formula; space group; system; theory; remark; result
tetragonal UNI; P4/nmm, #129; 2D slab, N = 2 layers; r2SCAN+D3(BJ); -; cleavage energy 0.32 J/m²
SrCuAs; P-6m2; (11-20) surface, 4.2 Å film; LDA; -; electron affinity 2.95 eV
tetragonal Sc4SbTe3; I4/mmm, #139; -; PBEsol; -; volume 24.5 Å³ per atom
monoclinic Ga2Ag2SSe3; C2, #5; substitutional germanium on the gallium site (GeGa), 1 out of 8; PET-OMat-S+D3(BJ) (machine-learned potential); -; substitution energy 1.36 eV
trigonal Cu3Ni4Co; P3m1, #156; -; r2SCAN; -; "density of states within about 0.2 eV of the Fermi level 0.857 states/eV per atom; spin polarisation near the Fermi level -65.31 %; largest spin moment on one atom 1.892 μB"
Mg2NiS2O2; Cmmm; -; PBEsol+SOC; -; "density of states within about 0.4 eV of the Fermi level 0.325 states/eV per atom; largest spin moment on one atom 0.548 μB; largest orbital moment on one atom, in size 0.067 μB"
tetragonal ZnFeLa2C; P4/mmm, #123; substitutional nickel on the zinc site (NiZn), 1 out of 6; HSE06; doubtful: the cells may be in different spin or electronic states, so their differences needn't come from the stated change; substitution energy -6.95 eV
orthorhombic SrBa3O4; Amm2, #38; -; AM05; -; volume 25.8 Å³ per atom
YNiCu; -; (110) film, about 9 Å thick (on the ordered crystal's own axes), with Au for the outermost Cu; PBEsol; -; density of states within about 0.2 eV of the Fermi level 0.651 states/eV per atom
trigonal Cr2Mo3W3N8; P3m1, #156; -; PBEsol; -; formation energy -0.54 eV per atom
Ti5GeSb2; I4/mcm; (101) surface, 11.5 Å film; HSE06; -; computed band gap 0.00 eV
cubic germanium diphosphide; Pa-3, #205; -; WC; -; computed band gap 0.00 eV